Calculated properties

When InGaZnO4 in the R3m structure with 11.1% V occupancy of the Ga positions (dopant density 1.4×10²¹ cm⁻³) (crystalline, Ga and Zn in distinct layers, ordered neutral dopants, lattice constants fixed at pristine r2SCAN values, dopant site symmetry m, SOC neglected) is calculated with HSE06 on r²SCAN geometries (remark: not checked against measurements; another form is close in energy, and other methods may prefer it), the theoretical mean energy of the majority-spin V d level in the gap (above the valence band edge) is 1.51 eV, the theoretical bottom of the majority-spin V d level in the gap (above the valence band edge) is 1.48 eV, the theoretical top of the majority-spin V d level in the gap (above the valence band edge) is 1.53 eV, the filling of the majority-spin V d level in the gap is 100 % and the share on V of the majority-spin V d level in the gap is 76 %.